Calculated properties

CCSD(T)//ωB97X-D3(BJ) run on the gas-phase dissociative ionization e⁻ + BHF → BF + H⁺ + 2 e⁻ (remark: not checked against measurements) finished: thermochemical threshold energy at 0 K = 15.55 eV
r2SCAN-D4//ωB97X-D3(BJ) run on the gas-phase dissociative electron attachment e⁻ + FeF(CO) → FeF⁻ + CO (remark: not checked against measurements) finished: thermochemical threshold energy at 0 K = 0.46 eV
PBE0-D3(BJ)//ωB97X-D3(BJ) run on gas-phase dissociative ionization e⁻ + NbMe4 → NbMe3 + CH3⁺ + 2 e⁻ (remark: not checked against measurements) finished: thermochemical threshold energy at 0 K = 12.82 eV
B2GP-PLYP-D3(BJ)//ωB97X-D3(BJ) run on gas-phase ion-pair formation e⁻ + TiF4(thf) → TiF3(thf)⁺ + F⁻ + e⁻, thf: tetrahydrofuran (remark: not checked against measurements) finished: thermochemical threshold energy at 0 K = 8.64 eV
B2GP-PLYP-D3(BJ)//ωB97X-D3(BJ) run on gas-phase ion-pair formation e⁻ + GeF4(PMe3) → GeF4⁻ + PMe3⁺ + e⁻ (remark: not checked against measurements) finished: thermochemical threshold energy at 0 K = 7.19 eV
r2SCAN-D4//ωB97X-D3(BJ) run on reaction YCl3(OH2)(g) + e⁻ → YCl2(OH2)⁺(g) + Cl(g) + 2e⁻ (remark: not checked against measurements) finished: thermochemical threshold energy at 0 K = 11.23 eV
r2SCAN-D4//ωB97X-D3(BJ) run on NH2⁻ + Bi DEA channel of gaseous Bi(NH2) (remark: not checked against measurements) finished: thermochemical threshold energy at 0 K = 1.43 eV
r2SCAN-D4//ωB97X-D3(BJ) run on gas-phase negative ion formation via e⁻ + WO2H → W(O)H + O⁻ (remark: not checked against measurements) finished: thermochemical threshold energy at 0 K = 6.08 eV
r2SCAN-D4//ωB97X-D3(BJ) run on Br⁻ formation from gaseous InBrI by electron-induced ion-pair dissociation, leaving InI⁺ (remark: not checked against measurements) finished: thermochemical threshold energy at 0 K = 7.15 eV
PBE0-D3(BJ)//ωB97X-D3(BJ) run on reaction CH2(g) + e⁻ → CH⁺(g) + H(g) + 2e⁻ (remark: not checked against measurements) finished: thermochemical threshold energy at 0 K = 15.49 eV
B2GP-PLYP-D3(BJ)//ωB97X-D3(BJ) run on the gas-phase ion-pair formation e⁻ + Mo(allyl)2 → Mo(allyl)⁺ + allyl⁻ + e⁻ (remark: not checked against measurements; a ground state's spin is unsure) finished: thermochemical threshold energy at 0 K = 8.95 eV
CCSD(T)//ωB97X-D3(BJ) run on reaction GeH2(OH)2(g) + e⁻ → GeH(OH)2⁺(g) + H(g) + 2e⁻ (remark: not checked against measurements) finished: thermochemical threshold energy at 0 K = 10.99 eV
ωB97M-V//ωB97X-D3(BJ) run on gas-phase dissociative ionization e⁻ + Ge(CH2tBu)Cl3 → Ge(CH2tBu)Cl2 + Cl⁺ + 2 e⁻ (remark: not checked against measurements) finished: thermochemical threshold energy at 0 K = 16.95 eV
ωB97M-V//ωB97X-D3(BJ) run on gas-phase dissociative ionization e⁻ + Me2CO → CH3C(O)CH2⁺ (rearranged) + H + 2 e⁻, parent molecule: acetone finished: thermochemical threshold energy at 0 K = 10.81 eV
r2SCAN-D4//ωB97X-D3(BJ) run on gas-phase ion-pair formation e⁻ + SiEt2Cl2 → SiEt2Cl⁺ + Cl⁻ + e⁻ (remark: not checked against measurements) finished: thermochemical threshold energy at 0 K = 7.88 eV
PBE0-D3(BJ)//ωB97X-D3(BJ) run on gas-phase ion-pair formation e⁻ + SiH3(nPr) → SiH3⁻ + nPr⁺ (rearranged) + e⁻ (remark: not checked against measurements) finished: thermochemical threshold energy at 0 K = 9.33 eV
PBE0-D3(BJ)//ωB97X-D3(BJ) run on gas-phase ion-pair formation e⁻ + Si(nPr)Cl2 → SiCl2⁻ + nPr⁺ (rearranged) + e⁻ (remark: not checked against measurements) finished: thermochemical threshold energy at 0 K = 7.93 eV
PBE0-D3(BJ)//ωB97X-D3(BJ) run on the gas-phase dissociative ionization e⁻ + Rh(acac)(C2H4) → Rh(acac) + C2H4⁺ + 2 e⁻, acac: acetylacetonato (remark: not checked against measurements; a ground state's spin is unsure) finished: thermochemical threshold energy at 0 K = 12.15 eV
B2GP-PLYP-D3(BJ)//ωB97X-D3(BJ) run on the gas-phase dissociative electron attachment e⁻ + ZnMe2(thf) → ZnMe(thf)⁻ (as loosely held pieces) + CH3, thf: tetrahydrofuran (remark: not checked against measurements) finished: thermochemical threshold energy at 0 K = 2.36 eV
CCSD(T)//ωB97X-D3(BJ) run on the gas-phase dissociative electron attachment e⁻ + InHEt2 → InEt2 + H⁻ (remark: not checked against measurements) finished: thermochemical threshold energy at 0 K = 2.27 eV
B2GP-PLYP-D3(BJ)//ωB97X-D3(BJ) run on gas-phase electron-impact dissociative ionization CH3CHF2 + e⁻ → F⁺ + CH3CHF + 2e⁻, parent molecule: 1,1-difluoroethane (remark: this method's mean absolute error is over its lab check's limit) finished: thermochemical threshold energy at 0 K = 22.44 eV
r2SCAN-D4//ωB97X-D3(BJ) run on reaction RhHCl(g) + e⁻ → RhCl⁺(g) + H(g) + 2e⁻ (remark: not checked against measurements) finished: thermochemical threshold energy at 0 K = 11.45 eV
ωB97M-V//ωB97X-D3(BJ) run on dissociative ionization of gaseous CoF(OH) to CoF⁺ + OH + 2e⁻ by electron impact (remark: not checked against measurements) finished: thermochemical threshold energy at 0 K = 12.92 eV
PBE0-D3(BJ)//ωB97X-D3(BJ) run on electron-impact fragmentation of Ir(OH)3 gas into the positive ion Ir(OH)2⁺ and the negative ion OH⁻ (remark: not checked against measurements; includes a large, rough spin-orbit shift) finished: thermochemical threshold energy at 0 K = 10.28 eV
ωB97M-V//ωB97X-D3(BJ) run on electron-attachment-induced dissociation of gaseous GaO into O⁻ and a neutral gallium atom (remark: not checked against measurements) finished: thermochemical threshold energy at 0 K = 2.55 eV
r2SCAN-D4//ωB97X-D3(BJ) run on dissociative ionization of gaseous Al(NH2) by electron impact yielding Al⁺ + NH2 + 2 e⁻ (remark: not checked against measurements) finished: thermochemical threshold energy at 0 K = 10.33 eV
ωB97M-V//ωB97X-D3(BJ) run on the gas-phase dissociative electron attachment e⁻ + CClBrI → CClI⁻ + Br (remark: not checked against measurements) finished: thermochemical threshold energy at 0 K = 0.38 eV
CCSD(T)//ωB97X-D3(BJ) run on the gas-phase dissociative ionization e⁻ + Mg(tBu)Cl → Mg(tBu) + Cl⁺ + 2 e⁻ (remark: not checked against measurements) finished: thermochemical threshold energy at 0 K = 17.72 eV
B2GP-PLYP-D3(BJ)//ωB97X-D3(BJ) run on gas-phase dissociative ionization e⁻ + Mo(CO)3(CNMe) → Mo(CO)3 + CNMe⁺ + 2 e⁻, CNMe: methyl isocyanide (remark: not checked against measurements) finished: thermochemical threshold energy at 0 K = 13.15 eV
r2SCAN-D4//ωB97X-D3(BJ) run on reaction P(O)H2(g) + e⁻ → P(O)H⁺(g) + H(g) + 2e⁻ (remark: not checked against measurements) finished: thermochemical threshold energy at 0 K = 12.44 eV
r2SCAN-D4//ωB97X-D3(BJ) run on gas-phase dissociative electron attachment e⁻ + C2H3F → CH2=CF + H⁻, parent molecule: fluoroethylene (remark: not checked against measurements) finished: thermochemical threshold energy at 0 K = 3.86 eV
r2SCAN-D4//ωB97X-D3(BJ) run on gas-phase dissociative ionization e⁻ + PtMe(cod) → Pt(cod)⁺ + CH3 + 2 e⁻, cod: 1,5-cyclooctadiene (remark: not checked against measurements) finished: thermochemical threshold energy at 0 K = 8.59 eV